Relaxed structures from a DFT study of Ge on Si's site at the C core of the basal 30° Shockley partial in SiC (P63mc)

They can include metastable forms and reference structures, such as a clean host or a free molecule. Learned potentials proposed many of the starting structures, and made any amorphous part.

The defect in the dipole's cell (C448GeSi447, charge -1, net moment 1 μB), relaxed in r2SCAN:
896
Lattice="19.1785 -20.1684 -0.681 18.2296 20.1684 0.7312 0 0 12.3107" pbc="T T T"
Si 20.818 -2.2 0.13
C 15.387 -0.33 0.073
Ge 11.815 0.271 0.063
C 17.267 -17.957 0.193
Si 20.834 -17.333 0.197
C 20.899 -5.353 0.24
Si 19.106 -4.729 0.226
C 19.055 -2.834 0.154
C 24.434 -2.8 0.184
Si 15.482 -2.219 0.184
Si 26.209 -2.137 0.196
C 15.55 -15.435 0.286
C 20.884 -15.441 0.251
Si 19.112 -14.809 0.261
C 19.14 -12.914 0.291
C 24.498 -12.922 0.316
Si 15.584 -12.288 0.324
Si 20.925 -12.289 0.292
C 15.592 -10.405 0.323
C 20.932 -10.398 0.302
Si 17.369 -9.772 0.301
Si 22.714 -9.762 0.324
C 17.362 -7.88 0.282
C 22.707 -7.86 0.317
Si 15.581 -7.259 0.297
Si 20.919 -7.244 0.283
C 15.562 -5.376 0.267
Si 13.778 -4.751 0.306
Si 24.474 -4.696 0.277
C 13.734 -2.861 0.262
C 13.805 -12.905 0.364
C 10.257 -10.391 0.427
C 26.287 -10.401 0.385
Si 12.037 -9.772 0.374
C 12.034 -7.892 0.355
Si 10.255 -7.277 0.415
Si 26.285 -7.212 0.392
C 10.251 -5.407 0.424
C 26.281 -5.299 0.358
Si 10.23 -2.324 0.426
C 10.182 -0.528 0.41
Si 28.07 -9.768 0.451
C 28.067 -7.855 0.477
Si 8.475 -4.785 0.507
Si 29.895 -4.699 0.544
C 31.673 -5.35 0.597
C 8.469 -2.92 0.565
C 29.939 -2.801 0.604
C 3.22 -2.843 0.669
Si 5.005 -2.218 0.655
Si 31.753 -2.192 0.691
Si 8.62 0.265 0.734
C 5.078 -0.324 0.751
C 31.878 -0.297 0.838
Si 3.329 0.312 0.777
Si 35.419 0.321 0.84
Si 30.141 0.344 0.911
C 3.422 2.204 0.876
Si 7.038 2.799 0.948
C 8.82 2.141 1.01
C 30.201 2.242 1.026
Si 33.738 2.845 0.962
C 7.08 4.696 1.001
Si 5.298 5.342 0.968
Si 7.11 7.861 1.042
Si 28.479 2.972 1.142
Si 10.694 5.297 1.123
Si 32.016 5.374 1.069
C 10.689 7.215 1.125
C 28.49 4.827 1.163
Si 26.71 5.421 1.24
C 26.708 7.297 1.232
Si 12.472 7.853 1.206
Si 28.488 7.906 1.172
C 12.464 9.755 1.216
Si 24.927 10.401 1.228
C 24.929 12.281 1.224
Si 12.472 12.923 1.248
C 24.999 2.252 1.314
Si 12.518 2.793 1.346
C 12.499 4.694 1.26
C 23.183 4.753 1.321
Si 16.076 5.348 1.324
Si 21.404 5.373 1.341
C 16.053 7.246 1.282
C 21.384 7.265 1.309
Si 17.828 7.876 1.303
Si 23.154 7.898 1.284
C 17.818 9.766 1.292
C 23.15 9.777 1.267
Si 14.248 10.39 1.261
Si 19.597 10.4 1.293
C 14.253 12.291 1.283
C 19.603 12.293 1.301
Si 17.828 12.916 1.31
Si 23.16 12.912 1.271
C 17.852 14.805 1.341
C 23.175 14.794 1.303
Si 16.081 15.438 1.34
Si 21.413 15.434 1.34
Si 25.074 0.353 1.436
C 14.34 2.187 1.417
C 19.709 2.216 1.425
Si 17.918 2.835 1.422
Si 23.224 2.865 1.37
C 17.867 4.726 1.355
C 16.13 17.334 1.402
Si 17.922 17.964 1.42
C 23.345 -0.297 1.524
Si 19.808 0.32 1.529
C 17.998 19.859 1.498
C 18.061 -0.322 1.566
Si 14.474 0.291 1.608
C 19.927 -17.959 1.722
Si 18.165 -17.329 1.74
C 16.395 -2.848 1.723
C 21.733 -2.823 1.691
Si 18.15 -2.21 1.679
Si 23.502 -2.182 1.687
C 12.741 -0.379 1.75
C 18.213 -15.439 1.794
Si 16.445 -14.806 1.824
Si 21.789 -14.813 1.8
C 21.816 -12.914 1.83
Si 18.251 -12.29 1.834
C 18.26 -10.402 1.839
Si 20.039 -9.768 1.838
C 14.699 -7.887 1.845
C 20.032 -7.872 1.823
Si 18.248 -7.253 1.815
C 18.227 -5.366 1.777
C 23.583 -5.334 1.818
Si 16.441 -4.74 1.788
Si 21.783 -4.718 1.773
C 27.207 -2.721 1.816
Si 12.84 -2.251 1.817
C 16.47 -12.914 1.854
Si 12.923 -12.275 1.913
Si 23.605 -12.293 1.852
C 12.928 -10.4 1.905
C 23.609 -10.395 1.87
Si 14.704 -9.774 1.866
Si 25.393 -9.76 1.915
C 25.388 -7.847 1.92
Si 12.918 -7.272 1.882
Si 23.598 -7.23 1.861
C 12.906 -5.395 1.866
Si 27.191 -4.654 1.903
Si 9.365 -9.773 1.974
C 9.363 -7.899 1.961
Si 7.589 -7.277 2.026
Si 28.966 -7.224 2.034
Si 11.126 -4.781 1.957
C 11.096 -2.895 1.986
C 7.594 -5.407 2.054
C 28.976 -5.317 2.051
Si 5.837 -4.749 2.112
Si 7.646 -2.252 2.139
Si 29.051 -2.16 2.144
Si 32.581 -4.722 2.16
C 5.863 -2.859 2.176
C 32.631 -2.825 2.228
Si 2.349 -2.207 2.22
Si 34.43 -2.201 2.268
C 7.734 -0.358 2.268
C 2.417 -0.312 2.296
Si 0.666 0.319 2.318
Si 5.984 0.293 2.31
Si 27.635 0.55 2.347
C 34.517 -0.306 2.367
Si 32.76 0.329 2.403
Si 4.335 2.825 2.436
C 29.274 -0.293 2.455
C 6.107 2.184 2.455
C 32.843 2.219 2.496
C 4.387 4.719 2.491
Si 9.773 2.726 2.623
Si 31.091 2.861 2.566
C 9.789 4.649 2.63
C 31.124 4.749 2.614
Si 7.998 5.31 2.563
C 8.006 7.225 2.587
C 27.62 2.369 2.705
Si 29.369 5.419 2.694
C 29.376 7.295 2.703
Si 9.792 7.849 2.654
C 9.787 9.757 2.68
Si 11.569 10.393 2.746
Si 25.852 2.918 2.824
C 25.827 4.791 2.797
Si 13.395 5.331 2.797
Si 24.054 5.397 2.844
C 13.376 7.235 2.76
C 18.722 7.256 2.849
C 24.043 7.282 2.821
Si 15.155 7.866 2.809
Si 20.494 7.885 2.845
Si 25.817 7.905 2.777
C 15.145 9.76 2.806
C 20.486 9.771 2.83
C 25.815 9.777 2.76
Si 16.926 10.395 2.829
Si 22.263 10.404 2.81
C 11.569 12.301 2.772
C 16.932 12.292 2.843
C 22.268 12.291 2.813
Si 15.153 12.915 2.831
Si 20.496 12.916 2.841
C 11.603 2.129 2.884
C 22.359 2.23 2.928
Si 15.239 2.821 2.943
Si 20.579 2.847 2.949
C 15.193 4.714 2.864
C 20.529 4.736 2.891
Si 18.746 5.361 2.887
C 15.178 14.808 2.863
C 20.516 14.802 2.873
Si 18.75 15.437 2.89
C 18.793 17.33 2.948
C 26.055 -0.247 2.989
Si 22.449 0.335 3.043
C 17.043 2.206 2.971
C 15.432 -0.337 3.133
C 20.705 -0.311 3.087
Si 17.164 0.309 3.088
C 19.055 -2.835 3.232
Si 20.817 -2.199 3.209
C 17.266 -17.956 3.27
Si 20.831 -17.331 3.275
C 20.883 -15.44 3.329
Si 19.111 -14.809 3.339
C 15.571 -5.383 3.344
C 20.899 -5.354 3.319
Si 19.106 -4.729 3.304
C 13.761 -2.883 3.335
C 24.45 -2.787 3.26
Si 15.502 -2.225 3.256
Si 26.237 -2.118 3.28
Si 11.793 0.238 3.281
C 15.551 -15.435 3.363
C 13.806 -12.905 3.441
C 19.139 -12.913 3.369
C 24.498 -12.922 3.393
Si 15.585 -12.289 3.401
Si 20.924 -12.289 3.37
C 15.594 -10.407 3.399
C 20.932 -10.398 3.38
Si 17.37 -9.773 3.378
Si 22.714 -9.763 3.402
C 12.034 -7.899 3.432
C 17.366 -7.882 3.359
C 22.706 -7.862 3.395
Si 15.586 -7.265 3.374
Si 20.919 -7.245 3.361
C 26.283 -5.299 3.434
Si 13.79 -4.767 3.384
Si 24.48 -4.69 3.354
C 10.256 -10.392 3.505
C 26.287 -10.402 3.463
Si 12.037 -9.777 3.451
Si 28.071 -9.768 3.529
Si 10.251 -7.294 3.489
Si 26.285 -7.212 3.469
C 10.246 -5.432 3.498
C 28.067 -7.854 3.554
Si 8.478 -4.792 3.589
Si 29.894 -4.7 3.626
Si 10.236 -2.327 3.599
C 31.672 -5.35 3.676
C 8.473 -2.919 3.656
C 3.212 -2.844 3.745
C 29.935 -2.803 3.694
Si 4.992 -2.219 3.731
Si 31.748 -2.187 3.775
C 5.053 -0.325 3.817
Si 3.312 0.313 3.848
C 31.859 -0.293 3.934
Si 8.579 0.256 3.868
Si 35.42 0.321 3.916
Si 30.101 0.352 4.006
C 3.417 2.205 3.954
Si 7.031 2.801 4.03
Si 33.738 2.846 4.039
Si 5.298 5.343 4.046
C 8.807 2.137 4.094
C 30.204 2.24 4.11
C 7.079 4.697 4.079
Si 32.017 5.374 4.147
Si 7.111 7.86 4.12
C 10.215 -0.513 4.155
Si 28.474 2.928 4.229
C 28.485 4.802 4.245
Si 10.699 5.294 4.198
C 10.691 7.213 4.201
C 12.504 4.687 4.325
Si 26.712 5.415 4.318
C 26.709 7.294 4.31
Si 12.473 7.853 4.282
Si 28.486 7.906 4.25
C 12.465 9.755 4.293
C 23.149 9.776 4.344
Si 14.249 10.39 4.339
Si 24.927 10.4 4.307
C 24.928 12.279 4.303
Si 12.472 12.923 4.326
Si 23.159 12.91 4.349
C 24.999 2.261 4.389
Si 12.535 2.788 4.413
Si 23.225 2.866 4.445
C 17.867 4.726 4.433
C 23.182 4.754 4.398
Si 16.077 5.348 4.401
Si 21.404 5.373 4.418
C 16.053 7.246 4.359
C 21.384 7.265 4.386
Si 17.828 7.876 4.381
Si 23.153 7.897 4.361
C 17.818 9.766 4.37
Si 19.597 10.399 4.371
C 14.253 12.292 4.36
C 19.603 12.293 4.379
Si 17.828 12.915 4.387
C 17.852 14.805 4.419
C 23.172 14.791 4.38
Si 16.081 15.438 4.418
Si 21.409 15.432 4.417
Si 25.114 0.37 4.497
C 14.361 2.189 4.487
C 19.71 2.216 4.503
Si 17.919 2.835 4.5
C 16.13 17.333 4.479
Si 17.921 17.964 4.497
C 18.062 -0.321 4.65
C 23.365 -0.289 4.585
Si 19.808 0.32 4.611
C 17.997 19.859 4.576
C 12.854 -0.374 4.735
Si 14.544 0.291 4.651
C 19.926 -17.959 4.801
Si 18.163 -17.329 4.819
Si 21.785 -4.716 4.85
C 16.399 -2.848 4.804
C 21.737 -2.82 4.767
Si 18.152 -2.21 4.759
Si 23.507 -2.174 4.76
C 18.212 -15.439 4.872
Si 16.444 -14.806 4.902
Si 21.788 -14.811 4.878
C 16.469 -12.913 4.933
C 21.816 -12.913 4.907
Si 18.25 -12.29 4.913
Si 23.606 -12.294 4.931
C 18.26 -10.403 4.917
C 23.61 -10.396 4.948
Si 14.708 -9.78 4.944
Si 20.039 -9.768 4.916
C 14.708 -7.898 4.923
C 20.032 -7.873 4.902
Si 18.249 -7.254 4.893
Si 23.598 -7.23 4.937
C 12.931 -5.428 4.942
C 18.229 -5.367 4.856
C 23.584 -5.335 4.893
Si 16.443 -4.741 4.867
C 27.198 -2.731 4.897
Si 12.88 -2.268 4.874
Si 12.924 -12.276 4.991
C 12.929 -10.401 4.983
Si 25.394 -9.76 4.992
C 9.362 -7.9 5.042
C 25.389 -7.847 4.998
Si 12.931 -7.291 4.959
Si 11.156 -4.843 5.019
Si 27.189 -4.658 4.982
C 11.172 -3.016 5.021
Si 9.364 -9.774 5.054
Si 7.589 -7.277 5.104
Si 28.965 -7.226 5.112
C 7.59 -5.406 5.131
C 28.973 -5.321 5.13
Si 5.83 -4.753 5.189
Si 32.583 -4.724 5.237
Si 7.606 -2.248 5.213
Si 29.022 -2.148 5.223
C 5.841 -2.868 5.251
C 32.636 -2.828 5.304
Si 2.347 -2.208 5.299
Si 34.433 -2.201 5.345
C 7.611 -0.358 5.326
C 2.416 -0.312 5.377
C 34.525 -0.306 5.442
Si 0.664 0.318 5.397
Si 5.923 0.3 5.385
C 29.161 -0.263 5.516
Si 32.773 0.331 5.472
C 6.095 2.188 5.533
Si 4.33 2.83 5.515
C 32.847 2.22 5.574
Si 31.095 2.863 5.641
C 4.385 4.722 5.569
Si 8.003 5.307 5.64
Si 9.798 2.73 5.692
C 9.797 4.65 5.705
C 31.125 4.751 5.691
C 8.008 7.222 5.664
Si 9.793 7.848 5.731
C 27.591 2.372 5.778
Si 29.371 5.421 5.763
C 13.376 7.232 5.836
C 29.377 7.296 5.778
C 9.787 9.756 5.757
C 25.815 9.776 5.837
Si 11.569 10.392 5.823
C 10.249 -0.522 5.913
C 11.643 2.152 5.945
Si 25.837 2.929 5.899
C 15.193 4.714 5.942
C 25.821 4.797 5.877
Si 13.394 5.327 5.873
Si 24.05 5.401 5.922
C 18.722 7.255 5.927
C 24.041 7.284 5.899
Si 15.154 7.865 5.887
Si 20.494 7.885 5.923
Si 25.817 7.904 5.854
C 15.144 9.76 5.884
C 20.486 9.771 5.908
Si 16.926 10.394 5.907
Si 22.263 10.403 5.888
C 11.569 12.301 5.85
C 16.932 12.291 5.921
C 22.268 12.291 5.892
Si 15.153 12.915 5.909
Si 20.496 12.916 5.919
C 15.179 14.807 5.941
C 25.949 -0.285 6.046
C 22.363 2.23 6.006
Si 15.241 2.822 6.021
Si 20.58 2.847 6.027
C 20.53 4.736 5.969
Si 18.746 5.36 5.965
C 20.516 14.802 5.951
Si 18.749 15.437 5.968
C 18.792 17.331 6.027
Si 22.461 0.336 6.113
Si 27.59 0.554 6.142
C 17.044 2.206 6.05
C 15.424 -0.334 6.221
C 20.714 -0.311 6.164
Si 11.883 0.256 6.183
Si 17.161 0.31 6.174
C 17.266 -17.957 6.349
C 19.058 -2.835 6.311
C 24.433 -2.8 6.339
Si 15.503 -2.222 6.337
Si 20.821 -2.199 6.287
Si 20.83 -17.331 6.354
C 15.55 -15.435 6.442
C 20.883 -15.44 6.406
Si 19.111 -14.809 6.416
C 19.139 -12.913 6.447
Si 20.924 -12.29 6.448
C 17.365 -7.882 6.438
Si 20.92 -7.244 6.439
C 15.571 -5.382 6.422
C 20.9 -5.354 6.396
Si 19.108 -4.729 6.382
Si 24.474 -4.696 6.433
C 13.761 -2.875 6.415
Si 26.209 -2.137 6.351
C 13.805 -12.905 6.52
C 24.501 -12.926 6.471
Si 15.584 -12.289 6.48
C 15.594 -10.407 6.48
C 20.932 -10.398 6.458
C 26.288 -10.403 6.54
Si 12.037 -9.777 6.531
Si 17.37 -9.773 6.457
Si 22.714 -9.763 6.479
C 12.034 -7.9 6.51
C 22.707 -7.861 6.473
Si 15.585 -7.264 6.452
Si 26.285 -7.212 6.547
C 26.281 -5.299 6.514
Si 13.789 -4.763 6.461
Si 10.262 -2.327 6.501
C 10.257 -10.394 6.584
Si 28.071 -9.769 6.607
C 28.067 -7.855 6.633
Si 10.252 -7.291 6.571
C 10.25 -5.428 6.573
Si 8.483 -4.782 6.658
Si 29.895 -4.699 6.699
C 8.49 -2.905 6.703
C 31.673 -5.35 6.753
C 3.212 -2.845 6.825
C 29.939 -2.801 6.759
Si 4.992 -2.219 6.812
Si 31.753 -2.192 6.846
Si 8.668 0.231 6.792
C 5.044 -0.326 6.906
Si 3.309 0.314 6.935
C 31.879 -0.297 6.993
Si 35.417 0.321 6.996
C 3.416 2.205 7.033
Si 30.142 0.344 7.066
Si 7.051 2.781 7.101
Si 33.737 2.845 7.118
Si 5.304 5.336 7.123
C 8.848 2.11 7.154
C 30.201 2.242 7.181
C 7.089 4.684 7.155
Si 32.016 5.374 7.225
Si 7.112 7.859 7.197
Si 28.48 2.971 7.297
C 28.49 4.827 7.319
Si 10.699 5.295 7.278
C 10.691 7.214 7.279
Si 28.487 7.904 7.329
C 12.503 4.692 7.404
Si 26.709 5.421 7.396
C 16.053 7.246 7.437
C 26.708 7.296 7.388
Si 12.473 7.853 7.359
Si 23.154 7.897 7.44
C 12.465 9.755 7.37
C 17.818 9.766 7.448
C 23.149 9.776 7.422
Si 14.249 10.39 7.417
Si 19.597 10.399 7.449
Si 24.927 10.4 7.385
C 14.253 12.291 7.438
C 24.928 12.28 7.382
Si 12.473 12.923 7.404
Si 23.159 12.91 7.428
C 24.999 2.252 7.47
Si 12.535 2.794 7.492
Si 23.224 2.865 7.526
C 17.867 4.726 7.511
C 23.183 4.753 7.477
Si 16.076 5.348 7.48
Si 21.404 5.373 7.497
C 21.384 7.265 7.465
Si 17.828 7.876 7.459
C 19.603 12.292 7.457
Si 17.828 12.915 7.465
C 17.852 14.805 7.497
C 23.172 14.791 7.46
Si 16.081 15.438 7.496
Si 21.41 15.432 7.496
Si 25.075 0.353 7.592
C 14.355 2.191 7.564
C 19.709 2.216 7.581
Si 17.919 2.836 7.578
C 16.129 17.334 7.558
Si 17.92 17.964 7.576
C 18.065 -0.321 7.727
C 23.346 -0.297 7.681
Si 14.484 0.294 7.724
Si 19.81 0.32 7.688
C 17.996 19.859 7.657
C 21.733 -2.823 7.849
Si 18.152 -2.21 7.838
Si 23.502 -2.181 7.843
C 12.737 -0.355 7.779
C 19.927 -17.959 7.879
Si 18.164 -17.329 7.896
C 18.229 -5.366 7.933
Si 16.442 -4.74 7.945
Si 21.783 -4.718 7.929
C 16.399 -2.848 7.883
Si 12.843 -2.242 7.939
C 18.213 -15.439 7.95
Si 16.445 -14.806 7.98
Si 21.791 -14.814 7.954
C 16.47 -12.914 8.011
C 21.817 -12.915 7.985
Si 18.251 -12.29 7.991
Si 23.606 -12.295 8.007
C 18.26 -10.403 7.995
C 23.61 -10.396 8.025
Si 14.704 -9.774 8.022
Si 20.039 -9.768 7.994
C 14.7 -7.888 8
C 20.032 -7.872 7.979
Si 12.919 -7.273 8.036
Si 18.248 -7.253 7.971
Si 23.598 -7.23 8.016
C 12.909 -5.398 8.016
C 23.583 -5.334 7.974
C 27.207 -2.721 7.971
Si 12.923 -12.275 8.07
C 12.928 -10.4 8.062
Si 9.365 -9.772 8.132
Si 25.394 -9.76 8.069
C 9.363 -7.898 8.12
C 25.388 -7.847 8.075
Si 11.131 -4.776 8.085
Si 27.191 -4.655 8.059
C 11.106 -2.894 8.072
Si 7.591 -7.272 8.181
Si 28.966 -7.224 8.189
C 7.598 -5.399 8.205
C 28.976 -5.318 8.207
Si 5.838 -4.747 8.264
Si 32.581 -4.722 8.316
C 5.866 -2.859 8.322
Si 7.651 -2.243 8.281
Si 29.052 -2.16 8.3
C 32.631 -2.825 8.384
Si 2.348 -2.207 8.377
Si 34.43 -2.201 8.424
C 7.741 -0.357 8.356
Si 5.994 0.29 8.435
C 2.415 -0.313 8.458
C 34.517 -0.306 8.524
Si 0.665 0.319 8.477
Si 27.636 0.55 8.503
C 29.274 -0.294 8.61
Si 32.76 0.329 8.559
C 6.114 2.18 8.605
Si 4.341 2.822 8.589
C 4.39 4.716 8.645
C 32.843 2.219 8.652
Si 31.091 2.861 8.722
Si 8.004 5.305 8.717
C 8.008 7.222 8.742
Si 9.795 2.717 8.774
C 9.794 4.647 8.781
C 31.124 4.749 8.77
Si 29.369 5.419 8.85
Si 9.792 7.849 8.809
C 9.787 9.757 8.835
C 27.62 2.369 8.86
C 13.376 7.235 8.913
C 29.376 7.295 8.859
Si 25.818 7.905 8.933
C 25.816 9.777 8.915
Si 11.569 10.392 8.901
C 11.569 12.301 8.928
C 11.635 2.161 9.024
Si 25.852 2.918 8.98
C 15.191 4.714 9.019
C 20.528 4.736 9.047
C 25.827 4.791 8.953
Si 13.394 5.332 8.95
Si 18.745 5.36 9.043
Si 24.054 5.398 9
C 18.721 7.255 9.004
C 24.043 7.282 8.976
Si 15.154 7.866 8.964
Si 20.493 7.885 9.001
C 15.144 9.76 8.962
C 20.486 9.771 8.986
Si 16.926 10.394 8.985
Si 22.263 10.404 8.966
C 16.932 12.292 8.999
C 22.268 12.291 8.97
Si 15.153 12.915 8.987
Si 20.496 12.916 8.997
C 15.178 14.808 9.019
C 20.516 14.802 9.03
Si 18.75 15.437 9.046
C 26.056 -0.247 9.145
C 17.04 2.206 9.127
C 22.358 2.23 9.084
Si 15.237 2.821 9.1
Si 20.577 2.847 9.106
C 18.793 17.33 9.105
C 20.703 -0.311 9.246
Si 17.149 0.309 9.241
Si 22.447 0.335 9.2
C 15.406 -0.333 9.279
Si 11.81 0.264 9.296
C 17.267 -17.957 9.426
Si 20.835 -17.334 9.43
C 19.053 -2.834 9.391
C 24.45 -2.787 9.416
Si 15.488 -2.222 9.408
Si 20.816 -2.199 9.366
Si 26.237 -2.118 9.435
C 15.551 -15.435 9.519
C 20.885 -15.442 9.483
Si 19.112 -14.81 9.494
C 19.14 -12.914 9.524
C 24.498 -12.923 9.548
Si 20.925 -12.29 9.525
C 20.932 -10.398 9.536
Si 17.369 -9.772 9.534
C 17.363 -7.88 9.515
Si 15.583 -7.26 9.529
Si 20.919 -7.244 9.517
C 15.565 -5.378 9.498
C 20.898 -5.354 9.475
Si 13.782 -4.756 9.533
Si 19.105 -4.729 9.461
Si 24.48 -4.69 9.51
C 13.743 -2.871 9.478
C 13.806 -12.905 9.597
Si 15.584 -12.288 9.557
C 15.593 -10.405 9.556
C 26.287 -10.402 9.617
Si 12.036 -9.772 9.607
Si 22.714 -9.763 9.557
C 12.034 -7.893 9.588
C 22.706 -7.862 9.55
Si 10.255 -7.276 9.643
Si 26.286 -7.212 9.624
C 10.253 -5.407 9.646
C 26.284 -5.299 9.59
C 10.236 -0.484 9.634
C 10.257 -10.39 9.661
Si 28.071 -9.768 9.684
C 28.067 -7.854 9.709
Si 8.482 -4.774 9.74
Si 10.24 -2.281 9.662
C 31.672 -5.35 9.831
Si 29.894 -4.7 9.782
C 8.481 -2.906 9.797
C 29.935 -2.803 9.849
C 3.221 -2.843 9.899
Si 5.006 -2.218 9.883
Si 31.748 -2.187 9.931
C 5.081 -0.324 9.965
Si 3.331 0.312 10.002
Si 8.655 0.252 9.965
C 31.858 -0.294 10.089
Si 35.421 0.321 10.073
C 3.424 2.203 10.108
Si 30.101 0.352 10.161
C 8.824 2.139 10.243
Si 7.045 2.794 10.18
Si 33.738 2.846 10.195
C 7.082 4.694 10.233
Si 5.301 5.34 10.2
C 30.204 2.24 10.265
Si 32.017 5.375 10.302
Si 7.111 7.86 10.274
Si 28.474 2.928 10.384
C 28.485 4.802 10.4
Si 10.696 5.297 10.353
C 10.689 7.215 10.356
Si 12.472 7.852 10.438
Si 28.487 7.908 10.406
C 12.465 9.755 10.449
C 24.999 2.262 10.544
C 12.503 4.701 10.48
Si 26.712 5.416 10.474
C 16.052 7.246 10.515
C 21.384 7.265 10.542
C 26.709 7.295 10.465
Si 17.827 7.875 10.537
Si 23.154 7.898 10.517
C 17.818 9.765 10.526
C 23.15 9.777 10.5
Si 14.248 10.39 10.494
Si 19.597 10.399 10.526
Si 24.927 10.402 10.461
C 14.253 12.291 10.516
C 19.603 12.293 10.535
C 24.929 12.282 10.457
Si 12.472 12.923 10.482
Si 17.828 12.915 10.543
Si 23.16 12.913 10.504
C 23.175 14.794 10.535
C 14.352 2.192 10.645
Si 12.532 2.806 10.562
Si 23.225 2.866 10.601
C 17.865 4.725 10.589
C 23.182 4.754 10.554
Si 16.074 5.347 10.558
Si 21.404 5.374 10.574
C 17.852 14.805 10.575
Si 16.082 15.438 10.574
Si 21.413 15.434 10.572
C 16.131 17.333 10.635
C 23.365 -0.289 10.74
Si 25.114 0.37 10.652
C 19.705 2.215 10.66
Si 17.914 2.834 10.657
Si 17.922 17.964 10.654
C 17.998 19.859 10.734
C 12.805 -0.377 10.825
C 18.045 -0.32 10.806
Si 14.506 0.293 10.802
Si 19.797 0.319 10.767
C 21.737 -2.82 10.923
Si 18.142 -2.209 10.915
Si 23.507 -2.174 10.915
C 19.93 -17.96 10.956
Si 18.166 -17.33 10.974
C 18.213 -15.44 11.028
Si 21.789 -14.813 11.032
Si 18.246 -7.252 11.048
C 18.224 -5.364 11.011
C 23.584 -5.335 11.048
Si 16.435 -4.737 11.023
Si 21.785 -4.716 11.005
C 16.384 -2.843 10.96
Si 12.848 -2.248 11.017
Si 16.445 -14.806 11.058
C 16.47 -12.913 11.088
C 21.816 -12.914 11.063
Si 12.924 -12.274 11.146
Si 18.251 -12.29 11.068
Si 23.605 -12.293 11.085
C 12.928 -10.397 11.139
C 18.259 -10.402 11.072
C 23.609 -10.395 11.103
Si 14.705 -9.774 11.099
Si 20.038 -9.768 11.071
Si 25.394 -9.76 11.147
C 14.702 -7.889 11.078
C 20.03 -7.872 11.057
Si 12.923 -7.274 11.114
Si 23.598 -7.23 11.092
C 12.916 -5.403 11.095
Si 27.189 -4.658 11.137
C 27.198 -2.731 11.052
Si 9.367 -9.767 11.209
C 9.366 -7.89 11.196
C 25.389 -7.846 11.153
Si 11.14 -4.79 11.173
C 11.124 -2.937 11.178
Si 7.59 -7.272 11.257
Si 28.965 -7.226 11.267
C 7.595 -5.403 11.283
C 28.973 -5.321 11.285
Si 5.837 -4.747 11.343
Si 32.583 -4.724 11.393
C 5.859 -2.861 11.404
Si 7.636 -2.239 11.365
Si 29.022 -2.148 11.378
C 32.636 -2.828 11.46
Si 2.355 -2.207 11.453
Si 34.433 -2.201 11.5
C 2.431 -0.312 11.531
C 7.687 -0.35 11.471
Si 5.97 0.298 11.528
C 34.524 -0.306 11.598
Si 0.673 0.318 11.553
Si 32.772 0.33 11.627
C 29.161 -0.263 11.671
C 6.105 2.188 11.685
C 32.846 2.22 11.729
Si 4.337 2.827 11.668
C 4.387 4.72 11.723
Si 9.777 2.743 11.847
Si 31.095 2.863 11.796
C 31.125 4.751 11.847
Si 7.998 5.314 11.794
C 8.005 7.227 11.82
C 27.591 2.373 11.933
C 9.786 4.662 11.861
Si 29.371 5.421 11.919
C 29.377 7.296 11.933
Si 9.791 7.849 11.887
C 9.787 9.757 11.913
C 25.822 4.798 12.032
Si 13.391 5.328 12.033
C 13.374 7.233 11.994
Si 15.153 7.865 12.043
Si 25.818 7.906 12.009
C 15.144 9.76 12.039
C 25.817 9.78 11.992
Si 11.569 10.392 11.979
Si 22.263 10.405 12.043
C 11.569 12.301 12.006
C 22.269 12.292 12.046
C 11.616 2.227 12.097
Si 25.837 2.929 12.054
C 15.188 4.713 12.1
C 20.529 4.736 12.124
Si 18.746 5.36 12.12
Si 24.051 5.401 12.077
C 18.722 7.255 12.082
C 24.042 7.285 12.054
Si 20.494 7.885 12.078
C 20.487 9.771 12.063
Si 16.925 10.394 12.062
C 16.932 12.291 12.077
Si 15.153 12.915 12.064
Si 20.497 12.917 12.074
C 15.179 14.807 12.096
C 20.518 14.803 12.106
Si 18.751 15.437 12.123
C 25.949 -0.285 12.201
C 17.035 2.206 12.208
C 22.362 2.23 12.161
Si 15.231 2.818 12.181
Si 20.579 2.847 12.182
C 18.797 17.332 12.182
C 20.711 -0.312 12.317
Si 17.138 0.31 12.332
Si 22.459 0.335 12.267
Si 27.59 0.554 12.297
